DFT results

Calculations on monoclinic ZrHfSe<sub>4</sub>S<sub>2</sub> (space group Pm, no. 6) with r2SCAN+rVV10 yield a volume of 23 Å³ per atom.

Calculations on rhombohedral RbCl<sub>3</sub> (space group R-3m, no. 166) with r2SCAN+rVV10 yield a computed band gap of 2.7 eV.

With LDA, we obtain for hexagonal Pd<sub>3</sub>Ni<sub>3</sub>Ge<sub>2</sub>Si (space group P-62m, no. 189) a computed band gap of 0.0 eV.

With r²SCAN, we obtain for hexagonal CuMgSmAs<sub>2</sub> (space group P6<sub>3</sub>mc, no. 186) a density of 5.82 g/cm³.